Simulation summary

LiZnGe (P-6m2, #187)
functional: r2SCAN
reflectivity (450 nm): 53 %
reflectivity (550 nm): 50 %
reflectivity (633 nm): 48 %
reflectivity (650 nm): 47 %

ScZr2Fe4Ge4 (Immm)
functional: r2SCAN
Sc 3d contribution to N(EF) in states per eV per Sc atom: 0.65
Zr 4d contribution to N(EF) in states per eV per Zr atom: 0.45
Fe 3d contribution to N(EF) in states per eV per Fe atom: 0.74
Ge 4s contribution to N(EF) in states per eV per Ge atom: 0.010
Ge 4p contribution to N(EF) in states per eV per Ge atom: 0.11

Th2IrI2 (C2/m, #12)
functional: r2SCAN+rVV10
ΔEf: -1.28 eV/atom

Sr4MnAs4 (P4_2/nmc, #137)
functional: r2SCAN+SOC
magnetic anisotropy constant K: 0.39 MJ/m³
magnetocrystalline anisotropy energy: 0.63 meV per magnetic atom
μ₀M_spin: 0.13 T